| Formula | Symmetry | Case | Functional | Result |
|---|---|---|---|---|
| Ag2 Hg1 I2 | R3̄m | - | optB86b-vdW | net magnetization 0.00 μ_B/atom |
| Sn2 Y1 Zn1 | P4/nmm | face: (0 0 1) | r2SCAN+rVV10 | weighted surface energy γ̄ (Wulff shape) 1.01 J m-2; area fraction of the dominant facet family in the Wulff shape 35 %; Wulff shape flatness 1; elongation ratio of the Wulff shape 1.05; Wulff crystal sphericity 0.95; formation energy of a 5 nm nanoparticle -0.337 eV per atom |